{"compound": "Hg5Se2Te3", "space_group": "R3m", "system": "on the lattice of Cd5Se2Te3", "method": "r2SCAN", "remark": "without LO-TO splitting", "highest zone-center phonon [cm-1]": 170}
{"compound": "Li₂Mg₂InGaO₆", "space_group": "C2, monoclinic", "method": "PBEsol", "mean electronic relative permittivity": 3.914, "long-wavelength refractive index (mean over directions)": 1.978}
{"compound": "zinc-blende boron nitride", "system": "uniaxial strain ∥ [111]: +1.2%", "method": "SCAN", "energy relative to the unstrained cell [meV/atom]": 2.519, "uniaxial stress, positive in tension [GPa]": 11.65}
{"compound": "omega-tungsten diboride", "method": "AM05", "density of states within about 0.4 eV of the Fermi level [states/eV per atom]": 0.272}
{"compound": "Mg₂Si₂PSbAs₂", "space_group": "C2, monoclinic", "system": "+3% (001) biaxial strain", "method": "PBEsol", "volume [Å³/atom]": 24.9}
{"compound": "L12 CrNi₃", "space_group": "Pm3̄m, cubic", "system": "uniaxial strain ∥ [001]: +2%", "method": "r2SCAN", "density of states within about 0.2 eV of the Fermi level [states/eV per atom]": 1.055, "mean Fermi velocity [10⁵ m/s]": 2.161, "spin polarisation near the Fermi level [%]": 80.38, "largest spin moment on one atom [μB]": 2.679, "energy relative to the unstrained cell [meV/atom]": 1.752, "uniaxial stress, positive in tension [GPa]": 2.942}
{"compound": "YGaN₂", "space_group": "I4̄2d, tetragonal", "method": "PBEsol", "remark": "doubtful", "electron effective mass [m_e]": 0.59}
{"compound": "Pb₂CdSnSe₄", "space_group": "R3m, rhombohedral", "system": "uniaxial strain ∥ [0001]: +1.6%", "method": "PBEsol", "energy relative to the unstrained cell [meV/atom]": 1.018, "uniaxial stress, positive in tension [GPa]": 0.788}
{"compound": "In₄NAs₃", "space_group": "P3m1, trigonal", "system": "at 1.5 GPa", "method": "r2SCAN", "volume [Å³/atom]": 24.5}
{"compound": "ScTiW₄", "space_group": "F4̄3m, cubic", "method": "LDA (VWN)", "density of states within about 0.2 eV of the Fermi level [states/eV per atom]": 0.745}
{"compound": "ScIn₃O₆", "space_group": "R3, rhombohedral", "method": "HSE06", "remark": "doubtful", "hole mass (harmonic mean over directions) [m_e]": 1.787}
{"compound": "hafnium monosilicide", "space_group": "Cmcm, orthorhombic", "method": "PBEsol", "remark": "doubtful", "mean Fermi velocity [10⁵ m/s]": 5.346}
{"compound": "Ti₂PtPdGa₂", "space_group": "P6̄m2, hexagonal", "system": "at 4 GPa", "method": "WC", "volume [Å³/atom]": 14.6}
{"compound": "Mg₃Ti₄Al", "space_group": "P4/mmm, tetragonal", "method": "optB86b-vdW", "formation energy [eV/atom]": 0.12}
{"compound": "CsMg2Cd2P3", "space_group": "R-3m", "method": "HSE06", "formation energy [eV/atom]": -0.52}
{"compound": "PbCd₄Te₂Se₃", "space_group": "Cm, monoclinic", "method": "PET-MAD-S 1.6+D3(BJ) (machine-learned potential)", "bulk modulus [GPa]": 31}